Simulation summary

We ran DFT-HSE06 on wolframite InTaO4 (P2/c) and found that its computed minimum direct energy gap is 5.53 eV, its crystal density is 8.25 g/cm^3 and its decomposition energy ΔE_d (compound minus competing phases) is -54 meV/atom. We ran PBEsol, at the ground state's structure on Cs2NaYI6 (P21/c) and found that its estimated depth of the Ce³⁺ 5d level below the conduction band edge is 0.99 eV. When the (100) tetragonal KSi2P3 surface (P-4m2) is calculated with DFT-r2SCAN, the surface energy is 0.4 J m-2. When cubic CdAg (Pm-3m) is calculated with r2SCAN+rVV10, the crystal density is 9.98 g/cm^3, the cohesive energy is 2.32 eV per atom and the DOS at E_F is 0.247 per eV per atom. When tetragonal Pd5YTe (P4/mmm) is calculated with DFT-r2SCAN, the crystal density is 9.69 g/cm^3, the decomposition energy ΔE_d (compound minus competing phases) is 13 meV/atom, the cohesive energy is 4.48 eV per atom and the DOS at E_F is 0.38 per eV per atom. We ran r2SCAN+U on monoclinic V4In3CuO16 (P2/m) and found that its net magnetic moment μ is 0.0 μB per atom. We ran r2SCAN+U, scaled to measurement on orthorhombic MgSe (Cmcm) and found that its r²SCAN+U emission energy E_em of Mn²⁺ is 1.74 eV. When monoclinic Pd24Cu7TlS14 (Cm) is calculated with DFT-HSE06, the computed E_g is 0.0 eV.